Calculated properties

Task: estimate the RPBE//rev-vdW-DF2 result for the Langmuir–Hinshelwood step HCl* + O* → OH* + Cl* on Al-terminated RuAl(100).
Answer: barrier height from the separately adsorbed reactants 0.13 eV

Task: estimate the r2SCAN+rVV10 result for the reaction Hf(NMe2)4 → C8H23HfN4* + H* (by C-H scission; Hf(NMe2)4 = tetrakis(dimethylamido)hafnium) at a full inhibitor layer of 2,2,6,6-tetramethyl-3,5-heptanedione (enol) (bound by Hthd → C11H19O2* + ½ H2; 1.9 per nm²) on bare Ru(0001) slab (1.57 nm² supercell).
Answer: C–H distance of the forming or breaking bond in the activated complex 1.74 Å, H–Ru distance of the forming or breaking bond in the activated complex 1.80 Å and C–Ru distance of the forming or breaking bond in the activated complex 3.42 Å

Q: What does r²SCAN give for an H atom (neighbours Zn at 1.80 Å (which has 3 O), In at 1.80 Å (3 O); nearest O at 2.85 and 2.96 Å) at an O vacancy holding two H (charge +2; as one H on metal and a hydroxyl; the missing O was bonded to 1 In, 1 Ga and 2 Zn; nearest metals In at 2.0 Å, Zn at 2.2 Å, Zn at 2.4 Å, Ga at 2.6 Å and Zn at 3.5 Å) in amorphous In-Ga-Zn oxide (In:Ga:Zn = 1:1:2) (remark: such values missed their lab check, which had only other elements; a learned potential made the glass; includes a lasting rearrangement of the glass)?
A: The ²H quadrupole coupling constant C_Q is 0.053 MHz and the asymmetry parameter η of the electric field gradient tensor is 0.48.

Q: What does GGA-PBEsol give for SiC [P63mc, no. 186] (4H polytype, uniaxial strain perpendicular to (0001), fixed lateral lattice parameters) (remark: not checked against measurements)?
A: The ideal strength under uniaxial strain (first maximum of the true stress) is 47.7 GPa and the engineering strain at the peak of the tensile stress–strain curve is 15 %.

Q: What does r2SCAN+rVV10 give for Sc-doped wurtzite AlN with Sc on 8.33% of cation sites ((0001)-oriented film at +2% biaxial strain, single Al44Sc4N48 special quasirandom structure, monodomain) (remark: not checked against measurements)?
A: The e33 piezoelectric coefficient is 2.22 C/m², the e31 piezoelectric coefficient is -0.54 C/m², the e15 piezoelectric coefficient is -0.16 C/m² and the e31,f piezoelectric coefficient of a substrate-clamped film is -1.47 C/m².

Q: What does HSE06 ΔSCF give for an O atom (bonded to 3 Zr at 2.04 to 2.10 Å; 6.1 Å into the amorphous ZrO2 from the interface) in a stack of amorphous ZrO2/amorphous SiO2 heterostructure (remark: atoms' shifts narrowly missed their lab check; one small model of the interface)?
A: The O 1s chemical shift from the average binding energy in the bulk-like region of the amorphous ZrO2 is -0.05 eV.

Task: estimate the r²SCAN result for polar orthorhombic (Pca21) ZrO2 with N on 3.12% of the anion sites and compensating vacancies on 1.56% of the O sites ((111) film at -2% biaxial strain, Zr32O61N2 cell, single domain, axis 1 the long one and 3 along the polarization as counted from fluorite) (remark: not checked against measurements).
Answer: second-order elastic constant C11 400 GPa, second-order elastic constant C22 404 GPa, second-order elastic constant C33 400 GPa, second-order elastic constant C23 142 GPa, second-order elastic constant C13 130 GPa and second-order elastic constant C12 167 GPa

Task: estimate the r2SCAN-D4/SMD//B3LYP-D4 result for the Ti–O bond-breaking reaction with two HF in aqueous etching of TiO2, modeled by the Ti(OH)3-OTi(OH)3 cluster (pathway with the new ligand coordinating to the metal first, 3 additional explicit waters, preformed etchant complex at 1 mol/L) (remark: this method missed its lab check; the change with temperature is unreliable; the metal has fewer neighbors than in many solids, so may react far more easily than its film; the metal may hold too few waters; ωB97M-V's barriers on metals are below measured ones; forms with a further bridge, which can be much lower, were left out).
Answer: log10 of the Eyring rate constant per bond (s⁻¹) at 80 °C and 1 M preassociated etchant 6.9

Q: What does HSE give for an O vacancy near the interface of SiO2 on the polar faces of 4H-SiC (3.1 Å into the amorphous SiO2 from interface 1, the Si face, (0001), of 4H-SiC against SiO2, at a site bonded to 2 Si) (remark: one site in one model; this method missed its lab check)?
A: The effective correlation energy U_eff at charge state +1 is -1.05 eV.

Q: What does HSE06 at r2SCAN's lattice give for Hf at the Si position paired with an O interstitial defect in β-Si3N4 [P63/m, no. 176] (charge -2, C1 but nearly Cs symmetry, atom: the defect's O, with 1 Si and 1 Hf as neighbours)?
A: The largest wavenumber from the one-atom partial Hessian (rest of the lattice frozen) is 828 1/cm.

Task: estimate the GGA-PBEsol result for an anatase cell of 8 TiO2 units in which lanthanum replaces 2 of the titanium atoms and fluorine replaces 2 of the oxygen atoms (lowest-energy configuration found, zero stress) (remark: the same calculation in r2SCAN+rVV10 missed its lab check; the rutile cell is partly reconstructed; the anatase cell is partly reconstructed; these methods wrongly put other TiO2 phases below rutile).
Answer: energy relative to rutile -157.4 meV per formula unit

Task: estimate the HSE06 ΔSCF on r2SCAN+rVV10 geometries result for an F atom (bonded to Hf of the surface) of intact adsorbed ClF3 on OH-terminated m-HfO2(-111) (terminal OH: 2.3 nm⁻², bridging OH: 2.3 nm⁻²) (areal coverage of 0.76 per square nanometer) (remark: its lab check passed, but had no case like this; partly dissociated, with a bond stretched by over 18%; at best metastable, as a reacted form is lower; less sure, as electrons probably drifted into a level that the hole pulls down).
Answer: F 1s binding energy (referenced to the vacuum level of the adsorbate-free surface, calibrated to one measured line) 689.37 eV

Task: estimate the r2SCAN+rVV10 result for TiCl4 adsorbed on chlorinated rutile TiO2(110) with 2.6 terminal and 2.6 bridging Cl per nm² (undissociated, 0.87 molecules/nm²).
Answer: net charge of the adsorbed species by Bader partitioning 0.02 e and adsorption-induced vacuum level shift 0.16 eV

Task: estimate the HSE06 on r2SCAN geometries result for an O atom (bonded to 1 In, 1 Ga and 1 Zn at 1.88 to 2.01 Å) in InGaZnO4 in a low-density amorphous state at 5.24 g/cm³ (pristine structure from quench run 3) (remark: such values missed their lab check; a learned potential made the glass).
Answer: ¹⁷O QCC (C_Q) 6.01 MHz

Q: What does HSE give for Sn at the Si position paired with interstitial O in quartz (SiO2) [P3221, no. 154] (charge +1, spin 1/2, about C1 symmetry, nucleus: O with 1 O at 1.32 Å and 1 Si at 1.74 Å, 1.32 Å from the atom with the most spin)?
A: The smallest-magnitude principal value of the ¹⁷O hyperfine tensor is 34.4 MHz, the principal component of A(¹⁷O) with the second-largest magnitude is 38.4 MHz, the ¹⁷O HFC principal value A_ii (greatest in magnitude) is -182 MHz and the core contribution to the ¹⁷O Fermi contact term is 58.7 MHz.

Q: What does rev-vdW-DF2 on r2SCAN+rVV10 geometries give for the reaction B-N + NH3 → B-NH2 + H-N of one molecule with one B-N bond in a-BN (sp²) (local geometry of one bond selected for a low transition state: length 1.48 Å, B–N–B angles involving it 102° and 143°, 3 N nearest neighbours at the attacked B, 3 B at the leaving N) (remark: barely checked against measurements; the glass is a bond-switching model; probably about 0.2 eV too low, to judge by coupled cluster on molecules; the highest of 2 saddles)?
A: The transition-state energy relative to the gas-phase molecule and pristine glass is -1.25 eV and the barrier to reaction from the molecule's energetically most favourable state beside the bond is 0.14 eV.

Task: estimate the harmonic transition-state theory on RPBE//rev-vdW-DF2 result for surface decomposition of SiHBr* to SiH* + Br* on the Si termination of TaSi2(10-12).
Answer: log10 of the reverse rate constant in s⁻¹ at 300 °C, per site at unit coverages 4.6

Task: estimate the GGA-PBEsol result for B-substituted Al0.67Sc0.33N in the layered hexagonal phase, kept flat, with B at 16.7% cation-site occupancy (-2% biaxial strain relative to the wurtzite phase's (0001) plane, one Al24Sc16B8N48 SQS cell) (remark: not checked against measurements).
Answer: ΔE relative to the wurtzite film 221.8 meV per formula unit

Q: What does PBE0-D3(BJ) give for the gas-phase reaction TiCl3(OCH2CF3) → TiCl3 + OCH2CF3?
A: The d_reactant(Ti-O), leaving ligand is 1.738 Å, the summed Wiberg-Mayer bond order to the departing ligand is 1.12, the relaxed force constant (1/compliance constant) of the scissile bond is 441 N/m, the Bader fragment charge of the leaving ligand before dissociation is -0.50 e and the bond snapping energy (electronic, unrelaxed fragments) is 413 kJ mol⁻¹.

Q: What does DD-r2SCAN give for an oxygen divacancy in B4 ZnO (spin-polarized, total moment 1 μB at charge state +1 and 0 μB at charge state 0) (remark: one charge is never the lowest (negative U); the pair isn't bound at some charges; such values missed their lab check)?
A: The structural relaxation energy of the q = +1 state from the atomic positions of the q = 0 state is 1.00 eV, the S_HR in charge state +1, from the geometry of charge state 0 is 56, the effective phonon frequency ħΩ for charge state +1 in the +1/0 configuration coordinate diagram is 15 meV, the structural relaxation energy of the q = 0 state from the atomic positions of the q = +1 state is 1.07 eV, the S_HR in charge state 0, from the geometry of charge state +1 is 48 and the effective phonon frequency ħΩ for charge state 0 in the +1/0 configuration coordinate diagram is 19 meV.

Q: What does harmonic transition-state theory on optB88-vdW//rev-vdW-DF2 give for the surface reaction Mo(PF2)(PF3)3_ads → Mo(PF2)(PF3)2_ads + PF3_ads over Mo(110) (remark: the same calculation in rev-vdW-DF2 missed its lab check on barriers; no saddle, as the path falls straight to the products)?
A: The log10 of the forward rate constant in s⁻¹ at 200 °C is 11.1, the log10 of the forward rate constant in s⁻¹ at 300 °C is 11.5, the log10 of the forward rate constant in s⁻¹ at 400 °C is 11.8 and the log10 of the reverse rate constant in s⁻¹ at 300 °C, per site at unit coverages is 8.4.

Q: What does GGA-PBEsol give for H interstitial migration in theta-TaN (path: the lowest for long-range travel along one line) (remark: not checked against measurements)?
A: The activation energy for migration is 1.54 eV, the activation volume for migration (positive when the barrier increases with pressure) is -0.4 Å³, the strain derivative of the migration barrier for biaxial strain in the (001) plane (tensile positive) is 96 meV/%, the minimum strain derivative of the migration barrier over orientations, uniaxial stress along [100] (tensile strain positive) is 1 meV/% and the maximum strain derivative of the migration barrier over orientations, uniaxial stress along [100] (tensile strain positive) is 50 meV/%.

Task: estimate the RPBE result for the Σ33 (441)[1-10] symmetric tilt grain boundary in rock-salt TiN (remark: not checked against measurements).
Answer: work of separation (W_sep) 2.92 J/m^2

Task: estimate the r²SCAN result for an O atom (bonded to 2 Ga and 1 Zn; 3.87 Å from the defect) at interstitial H (charge -1; as a hydroxyl; nearest metals Zn at 2.5 Å, In at 2.7 Å, Ga at 2.8 Å, In at 2.8 Å and In at 3.0 Å) in amorphous 1:3:2 indium-gallium-zinc oxide (remark: such values missed their lab check; a learned potential made the glass; metals trap two of the electrons, and in HSE06 such forms are almost never as stable as charge +1; includes a lasting rearrangement of the glass).
Answer: ¹⁷O QCC (C_Q) 5.33 MHz and asymmetry parameter η of the electric field gradient tensor 0.62

Q: What does rev-vdW-DF2//r2SCAN+rVV10 give for MoCl5 adsorbed on a full inhibitor layer of aniline (bound by aniline → C6H6N* + ½ H2; 2.0 per nm²) on bare W(110) slab (1.48 nm² supercell) (remark: not checked against measurements)?
A: The adsorption energy of the intact molecule, negative when bound is -3.33 eV.

Q: What does HSE06-D3(BJ)//r2SCAN+rVV10 give for a neutral Ge atom on Si's site in Cl-passivated Si(001)-(2×1) (2.36 nm² surface cell) (remark: r2SCAN+rVV10 missed its lab check)?
A: The E_seg(9→1), top layer, negative = favourable is 0.31 eV, the ΔE(9→2), negative when favorable is -0.03 eV, the layer-9-to-layer-3 segregation energy, inter-row position, negative values favour segregation is -0.03 eV, the ΔE_seg (L9 → L3, sub-dimer-row site), <0 favourable is 0.03 eV, the segregation energy from layer 9 to layer 4 (between dimer rows), negative if favorable is -0.03 eV and the energy change on moving the atom from the ninth to the fourth layer, beneath a dimer row is 0.04 eV.

Task: estimate the rev-vdW-DF2 result for the Si-terminated TiSi(210) slab with C2H4 adsorbed (bulk axes b < c < a) (remark: this method missed its lab check on binding energies).
Answer: Gibbs free energy change on adsorption (harmonic) at 200 °C and 10 Pa 0.42 eV, Gibbs free energy change on adsorption (harmonic) at 300 °C and 10 Pa 0.67 eV and Gibbs free energy change on adsorption (harmonic) at 400 °C and 10 Pa 0.91 eV

Task: estimate the r2SCAN+rVV10 result for the reaction SiH2Cl* + H* → SiH2* + HCl(g) (elimination from an adsorbed fragment; the group's Cl leaves with the other site's H) at two neighbouring atoms of a step's edge (Si-SiH2Cl and Si-H) on otherwise H-terminated Si(001)-(2×1) with nonrebonded SB steps (4.73 nm² surface cell).
Answer: change in activation barrier due to zero-point energy -0.09 eV

Task: estimate the r2SCAN+rVV10 result for B-doped wurtzite AlN with B on 8.33% of cation sites ((0001) growth plane, +1% biaxial strain, disorder represented by a single quasi-random Al44B4N48 supercell) (remark: not checked against measurements).
Answer: c-axis longitudinal acoustic velocity with piezoelectric stiffening 11.05 km/s

Q: What does optB88-vdW//rev-vdW-DF2 give for the reaction RhH* + H* → Rh* + H2* on Al/Rh-terminated RhAl(110) (remark: this method puts whole depositions too far uphill)?
A: The reaction energy for separately adsorbed reactants and products is 0.47 eV.

Task: estimate the LC-ωPBE-D3(BJ)/SMD//B3LYP-D4 result for the NH3-assisted Ga-As hydrolysis step in aqueous etching of GaAs (modeled by the Ga(OH)2(H2O)-AsH2 cluster) (microsolvated by 3 additional H2O, c(etchant) = 1 mol/L, bond hydrolysis) (remark: this method missed its lab check; the change with temperature is unreliable; the metal has fewer neighbors than in many solids, so may react far more easily than its film; the metal may hold too few waters; ωB97M-V's barriers on metals are below measured ones).
Answer: per-bond log10 TST rate (rate in s⁻¹) for 1 M etchant at T = 80 °C 1.5

Task: estimate the r2SCAN-D4//PBE0-D3(BJ) result for the gas-phase reaction WO2Cl2 + H2O → WO2Cl(OH) + HCl (remark: not checked against measurements).
Answer: heat of reaction at 298 K (ΔH, negative if exothermic) 14.1 kJ mol⁻¹